First-principles data

Task: estimate the r2SCAN on HSE06 geometries result for a F dopant on an O site neighboring a N dopant on an O site in ZnO (charge +1, spin 1/2, about Cs symmetry).
Answer: integrated spin density summed over all F sites 0.00 electrons, integrated spin density summed over all N sites 0.58 electrons, integrated spin density summed over all O sites 0.25 electrons and integrated spin density summed over all Zn sites 0.17 electrons

Q: What does a collision-limit estimate on r2SCAN-D4//PBE0-D3(BJ) give for the gas-phase reaction W(CO)4 → W(CO)3 + CO (remark: not checked against measurements)?
A: The upper limit of log10 k∞ (k∞ in s⁻¹) at 200 °C is -4.9, the upper limit of log10 k∞ (k∞ in s⁻¹) at 300 °C is -1.0 and the upper limit of log10 k∞ (k∞ in s⁻¹) at 400 °C is 1.8.

Task: estimate the RPBE//rev-vdW-DF2 result for surface-bound SiH$_3$OCH$_3$ on silicon-terminated TaSi$_2$(10$\bar{1}$2) (remark: the same calculation in rev-vdW-DF2 missed its lab check).
Answer: ΔE$_{ads}$ (negative for stable adsorption) -0.22 eV and formation energy referenced to gas-phase CH$_4$, H$_2$O, SiH$_4$ and H$_2$ 0.56 eV

Task: estimate the r2SCAN ΔSCF on HSE06 geometries result for a Si atom (bonded to 4 O at 1.58 to 1.66 Å; 1.7 Å into the amorphous SiO2 from the interface) in a stack of SiO2 on 4H-SiC(11-20) (remark: atoms' shifts narrowly missed their lab check; one small model of the interface; the frozen core made Si's shifts 12% too large in test molecules; includes this model's interface dipole).
Answer: Si 2p binding energy shift relative to the average inside the 4H-SiC 2.08 eV

Task: estimate the ωB97M-V//ωB97X-D3(BJ) result for the gas-phase dissociative electron attachment e⁻ + WO2(OH)(OtBu) → WO2(OH) + OtBu⁻ (remark: not checked against measurements).
Answer: thermodynamic threshold energy at 0 K 3.02 eV

Q: What does r2SCAN+rVV10 give for a surface Ir atom (bonded to 9 Ir, and to 2 C of the adsorbate; 1.1 Å below the adsorbate-free surface's top heavy atom; one of 2 alike) beside intact adsorbed aniline on O-covered Ir(111) (0.25 ML, fcc sites, 2×2) (coverage 0.98 per nm²) (remark: a bond of the surface opens)?
A: The smallest bond length d(Ir–Ir) is 2.68 Å, the upper end of the Ir–Ir bond-length range is 2.79 Å, the length of the shortest iridium–carbon bond to the adsorbate is 2.17 Å and the distance from Ir to its farthest bonded C neighbour in the adsorbate is 2.24 Å.

Q: What does CCSD(T)//ωB97X-D3(BJ) give for the gas-phase dissociative electron attachment e⁻ + SiH3(nBu) → SiH3 + nBu⁻ (remark: not checked against measurements)?
A: The thermodynamic threshold energy at 0 K is 3.60 eV.

Task: estimate the PBE0-D3(BJ)/SMD//B3LYP-D4 with no outer waters result for the aqueous conversion of [Ru(C5H8NO4)(OH)(H2O)3]⁺ (octahedral, doublet, ligand bound by 1 amine N and 1 carboxyl O, protonated at carboxyl O) to [Ru(C5H8NO4)(OH)(H2O)2]⁺ (octahedral, doublet, ligand bound by 1 amine N and 2 carboxyl O, protonated at carboxyl O) (balanced by liquid water; ligand, in any protonation state: L-glutamate) (remark: not checked against measurements).
Answer: standard free energy change ΔG° at 25 °C 5.3 kJ mol⁻¹

Q: What does PBE0-D3(BJ)//ωB97X-D3(BJ) give for the gas-phase oxidative-addition pathway from Co(CO)$_2$(NO) + CH$_3$OH to CoH(CH$_3$O)(CO)$_2$(NO) (remark: the same calculation in ωB97M-V missed its lab check on activation energies; spin-contaminated)?
A: The enthalpy of activation at 298 K (singlet pathway, from separated reactants) is 135.7 kJ mol⁻¹.

Q: What does harmonic transition-state theory on RPBE//rev-vdW-DF2 give for the reaction MoCp(CO)(NO)* → MoCp(NO)* + CO* on Mo(321) (remark: the barrier may be far too high, as the path may not begin at the reactant's lowest pose; only an estimate, as no saddle converged)?
A: The log10 of the forward rate constant in s⁻¹ at 200 °C is 8.7, the log10 of the forward rate constant in s⁻¹ at 300 °C is 9.4, the log10 of the forward rate constant in s⁻¹ at 400 °C is 9.8 and the log10 k$_b$ (s⁻¹ per site, unit coverages) at 300 °C is 11.7.

Task: estimate the r2SCAN on HSE06 geometries result for interstitial Ru in monoclinic HfO2 (space group P21/c) (charge -1, spin 1/2, about C1 symmetry, nucleus: Hf with 7 O at 2.04 to 2.24 Å, 4.48 Å from the atom with the most spin) (remark: this charge is never the stable one).
Answer: net spin within the atom's Voronoi cell 0.015 electrons

Q: What does r2SCAN+rVV10 on rescaled PBEsol geometries give for the (4$\bar{1}$$\bar{3}$0) surface plane of Ru (space group P6$_3$/mmc, #194) (unreconstructed, terrace ending in a close pair of planes, vicinal to (10-10), second lowest-energy edge termination in PBEsol, whose least coordinated atom is Ru with 5 neighbours) (remark: not checked against measurements; run without spin, though a magnetic state lies lower)?
A: The E$_{surf}$ is 3.87 J/m^2.

Q: What does rev-vdW-DF2 give for an ordered monolayer of the alcohol C8H18O (R-OH → RO* + H*, R = octyl, H* on a surface anion) on adsorbate-free anatase TiO$_2$(101) (3.45 molecules per nm², 2 per cell) (remark: this kind of calculation missed its lab check; such changes were mostly too negative; protons moved, so the layer isn't quite the equation's product)?
A: The work function change upon coating (vacuum level shift, no band bending) is -1.47 eV.

Task: estimate the RPBE result for interstitial C at the Σ5 (210)[001] symmetric tilt grain boundary in RuAl with the CsCl structure (one solute atom per 1.19 nm²) (remark: not checked against measurements).
Answer: Δ(2γ_int) per solute atom in the Rice-Wang model, solute in the as-cleaved position (negative = embrittling) -0.63 eV

Task: estimate the transition-state theory on optB88-vdW//r2SCAN+rVV10 result for acetic acid adsorbed on clean (111) surface of platinum (1.07 nm² cell, gas at 10 Pa) (remark: not checked against measurements; its electronic state is in doubt).
Answer: log10 of the equilibrium fractional coverage by the intact molecule at 250 °C, ignoring reactions -6.1

Q: What does transition-state theory on HSE06-D3(BJ)//r2SCAN+rVV10 give for MoCl5 adsorbed on a full inhibitor layer of benzenethiol (bound by PhSH + NH2* → C6H5S* + NH3; 3.4 per nm²), less one molecule per cell, on amorphous Si$_3$N$_4$, surface groups: 4.3 NH$_2$/nm² + 4.3 NH/nm² (1.16 nm² cell) (remark: not checked against measurements; one patch of a glass that a learned potential made; the slab has a lower form; with estimated vibrations)?
A: The Arrhenius activation energy of molecular desorption at 400 °C is 1.40 eV, the log10 of the molecular desorption rate constant in s⁻¹ at 250 °C is 5.5, the log10 of the molecular desorption rate constant in s⁻¹ at 400 °C is 8.6 and the log10 of the molecular desorption rate constant in s⁻¹ at 550 °C is 10.5.

Task: estimate the ωB97X-D3(BJ) result for the reaction of SiH(CH$_3$)$_3$ with HCl to form SiCl(CH$_3$)$_3$ and H$_2$ in the gas phase.
Answer: ΔS‡(298 K, 1 bar) relative to separated reactants on the singlet surface -138.0 J/(mol K) and ZPE(TS) − ΣZPE(isolated reactants) for the singlet path 3.8 kJ mol⁻¹

Q: What does PBEsol on r2SCAN geometries give for a Mo dopant on a Ti site in Ti$_2$AlN (space group P6$_3$/mmc, #194) (remark: not checked against measurements)?
A: The Mo impurity formation energy, referenced to bulk Mo and bulk Ti is 1.56 eV.

Q: What does transition-state theory on HSE06-D3(BJ)//r2SCAN+rVV10 give for the reaction [C2H3O2]* + Mo(cht)(CO)3 → [C2H3O2]Mo(cht)(CO)2* + CO (Mo(cht)(CO)3 = tricarbonyl(cycloheptatriene)molybdenum) at a full inhibitor layer of acetic acid (bound by AcOH + OH* → C2H3O2* + H2O; 3.4 per nm²) on amorphous SiO$_2$ with 4.1 OH/nm² (1.45 nm² cell, gas at 10 Pa) (remark: not checked against measurements; one patch of a glass that a learned potential made; the slab has a lower form; with estimated vibrations)?
A: The activation energy from the local Arrhenius slope for gaseous product desorption at 250 °C is 0.20 eV and the log10 k$_{des}$ (k$_{des}$ in s⁻¹) for the gaseous product at 250 °C is 11.6.

Q: What does LAK on r2SCAN geometries give for an In atom (bonded to 6 O; 3.40 Å from the defect) at interstitial H (charge -1; as H on metal; nearest metals In at 1.7 Å, Ga at 2.6 Å, Zn at 2.7 Å, Ga at 2.8 Å and Zn at 3.1 Å) in amorphous phase of In-Ga-Zn-O with 2:1:3 cation stoichiometry (remark: such values missed their lab check, which had only other elements; a learned potential made the glass; usually not the lowest form at this charge; includes a lasting rearrangement of the glass)?
A: The ¹¹⁵In NQCC (C_Q) is 189 MHz.

Q: What does scalar-relativistic Hartree-Fock give for an isolated neutral Cl–Cd atom pair (lowest electronic state found, spin-unrestricted) (remark: unlike r2SCAN's)?
A: The net number of unpaired spins at a separation of 0.4 Å is 3.

Q: What does scalar-relativistic LDA give for an isolated neutral Nb–Hf atom pair (lowest electronic state found, relative to the separate atoms) (remark: not checked against measurements)?
A: The interatomic potential at 0.8 Å is 581.0 eV, the interatomic potential at 0.9 Å is 346.4 eV and the interatomic potential at 1 Å is 207.7 eV.

Task: estimate the scalar-relativistic ωB97M-V result for an isolated neutral Ag–W atom pair (lowest electronic state found, relative to the separate atoms) (remark: not checked against measurements; lacks spin-orbit coupling, which matters here).
Answer: interatomic potential at 1.1 Å 156.3 eV, interatomic potential at 1.2 Å 99.29 eV, interatomic potential at 1.3 Å 63.72 eV, interatomic potential at 1.4 Å 41.30 eV, interatomic potential at 1.5 Å 26.70 eV and interatomic potential at 1.6 Å 17.14 eV

Task: estimate the r2SCAN+SOC result for BaAg$_5$ (space group P6/mmm, #191) (remark: not checked against measurements).
Answer: (ħω_p,a)² 14.4 eV² and (ħω_p,c)² 47.6 eV²

Task: estimate the B2GP-PLYP-D3(BJ)//ωB97X-D3(BJ) result for the gas-phase ion-pair formation e⁻ + CNMe → CN⁻ + CH3⁺ + e⁻ (parent molecule: methyl isocyanide) (remark: not checked against measurements).
Answer: thermodynamic threshold energy at 0 K 10.09 eV

Q: What does ωB97M-V//ωB97X-D3(BJ) give for the gas-phase silylation Ir(acac)(CO)2 + SiHCl3 → Ir(SiCl3)(CO)2 + Hacac (Hacac: acetylacetone (enol), acac: acetylacetonate)?
A: The Eckart tunneling coefficient of the highest-lying transition state at 100 °C is 1, the Eckart tunneling coefficient of the highest-lying transition state at 200 °C is 1, the Eckart tunneling coefficient of the highest-lying transition state at 300 °C is 1 and the Eckart tunneling coefficient of the highest-lying transition state at 400 °C is 1.

Task: estimate the HSE06 hybrid DFT result for a Mg dopant on an Al site in ordered Sc$_{0.125}$Al$_{0.875}$N (space group Cm, #8) (an ordered alloy, on the 2a site with 4 N neighbours at a mean 1.91 Å) (remark: a further charge may be stable; not checked against measurements).
Answer: highest stable defect charge state 0.00 e and minimum stable charge state -1 e

Q: What does r2SCAN+rVV10 give for N$_2$O adsorbed on AlN(0001) with NH$_2$ on 3/4 of the top Al atoms and NH$_3$ on the remaining 1/4 (coverage 1.00 per nm², intact) (remark: the slab has an unscreened polarization field)?
A: The Bader charge on the adsorbate (net, positive for electron loss) is -0.02 e and the ΔE$_{vac}$ on adsorption is -0.01 eV.

Q: What does scalar-relativistic r2SCAN give for an isolated pair of neutral Ne and Co atoms (lowest electronic state found, spin-unrestricted)?
A: The net number of unpaired spins at a separation of 1 Å is 1, the net number of unpaired spins at a separation of 1.1 Å is 1, the net number of unpaired spins at a separation of 1.2 Å is 1, the net number of unpaired spins at a separation of 1.3 Å is 1, the net number of unpaired spins at a separation of 1.5 Å is 3 and the net number of unpaired spins at a separation of 1.6 Å is 3.

Task: estimate the r2SCAN meta-GGA result for C-decorated asymmetric Σ75 (3 $\bar{4}$ 0)/(2 $\bar{1}$1 10) GB (52.2°) in fcc Rh (lowest arrangement found, 1.85 solute atoms per nm²) (remark: not checked against measurements).
Answer: per-solute average segregation energy vs. the ground-state site in bulk Rh, negative if bound -0.78 eV

Q: What does PBE0-D3(BJ) give for the gas-phase reaction PH2(NiPr2) → PH2(NHiPr) + propene (remark: not checked against measurements)?
A: The reaction enthalpy at 298 K is 72.3 kJ mol⁻¹ and the ΔS$_{rxn}$ at 298 K and 1 bar is 189 J/(mol K).

Q: What does ωB97M-V//r2SCAN+rVV10 give for the reaction OH* + CF3COOH → O2CCF3* + H2O (surface group's replacement) on hydroxylated In$_2$O$_3$ (bixbyite) (111), 3.4 bridging OH/nm^2 (1.78 nm² cell) (remark: not checked against measurements; no saddle was found; the product isn't quite the equation's)?
A: The energetic span δE, max(E$_j$ − E$_i$) with state j after state i, desorption included is 0.94 eV.